With DFT-r2SCAN, we obtain for AgAsIn3SbSe2 [Pm, monoclinic] ((2,2) superlattice) a formation energy of -0.4 eV per atom.
Calculations on Hf2B [R-3m] with DFT-r2SCAN yield a formation energy of -0.5 eV per atom.